Computed values

bare cubic TaN(100), distorted, surface Ta atom (bonded to 5 N, and to N of the adsorbate; 0.6 Å below the adsorbate-free surface's top heavy atom; one of 2 alike) beside intact adsorbed N2H4, coverage 0.65 per nm²
functional: r2SCAN+rVV10
remark: the thin slab distorts; the surface is metastable, as it has a lower form
smallest bonded Ta–N distance: 2.20 Å
length of the longest tantalum–nitrogen bond: 2.35 Å
d(Ta–N_ads): 2.36 Å

amorphous oxide of In and Zn in the atomic ratio 5:1, In atom (neighbours O at 2.03, 2.12 and 2.19 Å; H at 1.78 Å; nearest metal Zn at 3.30 Å; 1.78 Å from the defect) at an O vacancy holding one H (charge +1; as H on metal; the missing O was bonded to 4 In; nearest metals In at 2.0 Å, In at 2.4 Å, In at 2.5 Å, In at 2.7 Å and Zn at 3.1 Å)
functional: r²SCAN
remark: such values missed their lab check, which had only other elements; a learned potential made the glass
indium-115 quadrupolar coupling C_Q: -367 MHz
electric field gradient asymmetry parameter: 0.33

tetragonal rutile SnO$_{2}$, Cu replacing Sn (CuSn), charge 0, spin 3/2, about C2v symmetry, nucleus: Sn with 6 O at 2.02 to 2.22 Å, 3.92 Å from the atom with the most spin, mean of 2 alike
functional: PBEsol on HSE06 geometries
remark: the ground state is unsure
spin-up minus spin-down electron count in the atom's Voronoi cell: -0.003 electrons

reaction RhCp(CO)2* → Rh(cyclo[CCHCHCHCH])(CO)2* + H* on Rh(111) precovered with 5.7 CO per nm², simulation cell of 1.57 nm² in the surface plane
functional: RPBE//rev-vdW-DF2
remark: a ligand is bound by another atom than usual; an adsorbate's ring lies on the surface, and has nearly left its metal; the barrier may be too high, as the path starts above the reactants' lowest state
activation energy of the reverse reaction from the separately adsorbed products: 1.15 eV

monoclinic HfO2 (space group P21/c), Ca on Hf's site, charge -1, spin 1/2, about C1 symmetry, nucleus: Hf with 7 O at 2.04 to 2.20 Å, 2.09 Å from the atom with the most spin
functional: DD-PBE0 on HSE06 geometries
remark: this charge is never the stable one
spin-up minus spin-down electron count in the atom's Voronoi cell: -0.016 electrons

single F atom inserted into amorphous Ru$_{72}$B$_{28}$, in one cell, at the highest saddle of the easiest endless path, with nearby atoms Ru 2.05, B 2.18, Ru 2.23, Ru 2.26, Ru 2.27, Ru 2.48 Å away
functional: r²SCAN
remark: a learned potential made the glass
Bader atomic charge q(F): -0.71 e
approximate volume change per added F atom: 9.9 Å^3
maximum host-atom displacement d$_{max}$ (found for boron): 0.69 Å

amorphous SiO2 with 4.1 Si-CH3 per nm², band of the symmetric Si-C stretch of CH3 bonded to Si (one mode per cell), 1.5 nm² cell
functional: r2SCAN+rVV10
remark: one small patch, and a learned potential made the glass
⟨d⟩ of the stretching bonds: 1.845 Å
Cartesian harmonic force constant k coupling the two atoms along their bond: 16.2 eV/Å²

HfO$_{2}$ on (001) silicon, O atom (bonded to 1 Si at 1.63 Å and 1 Hf at 1.98 Å with an angle of 148°; 3.2 Å from the defect's centre; 0.9 Å into the amorphous HfO2 from the interface) at a Si dangling bond (backed by three Si) (charge -1; 0.3 Å into the Si from the interface) in a stack
functional: HSE06 ΔSCF
remark: atoms' shifts narrowly missed their lab check; one small model of the interface
ΔE$_{B}$(O 1s) referenced to the average line position inside the a-HfO$_{2}$ layer without the defect: -0.50 eV

decomposition of the OH adsorbate to H and O adatoms on mixed Si/Ti-terminated Ti$_{5}$Si$_{3}$(0001)
functional: optB88-vdW//rev-vdW-DF2
remark: the same calculation in rev-vdW-DF2 missed its lab check; the program warned about an electronic state
activation energy (E$_{a}$) relative to the adsorbed reactant state: 0.55 eV

clean (100) surface of MgO, N atom (bonded to 2 C and Zr, and to Mg of the surface; N-C 1.46 Å, N-Zr 2.09 Å, N-surface Mg 2.45 Å) of intact adsorbed Zr(NMe2)4, adsorbed at an areal density of 0.71/nm²
functional: r2SCAN on r2SCAN+rVV10 geometries
ground-state Bader charge of N: -1.32 e
q$_{Bader}$(N) with the core hole (hole charge included): -1.22 e
number of electrons gained by the adsorbate on core-hole formation from Bader analysis, which overestimates the charge transfer: 0.14

diamond (C), Mn substitutional, charge 0, spin 1/2, about D2d symmetry, nucleus: C with 4 C at 1.54 to 1.55 Å, 2.96 Å from the atom with the most spin, mean of 4 alike
functional: PBEsol on HSE06 geometries
¹³C isotropic hyperfine parameter a$_{iso}$: -0.54 MHz
dipolar part of the ¹³C hyperfine interaction, (A∥ − A$_{iso}$)/2: 0.84 MHz
spin-up minus spin-down electron count in the atom's Voronoi cell: 0.000 electrons

hexagonal La2O3 (space group P-3m1), F on O's site next to Zr on La's site, charge -1, spin 1/2, on the O site with 6 La at a mean 2.73 Å, about C1 symmetry, nucleus: F with 5 La at 2.61 to 2.93 Å and 2 O at 2.94 to 2.98 Å, part of the defect, 2.77 Å from the atom with the most spin
functional: DD-PBE0 on HSE06 geometries
remark: the cell is far too small for this state
a$_{iso}$(¹⁹F): 3.56 MHz
¹⁹F dipolar hyperfine coupling T (A∥ = A$_{iso}$ + 2T): 0.67 MHz
spin-up minus spin-down electron count in the atom's Voronoi cell: 0.001 electrons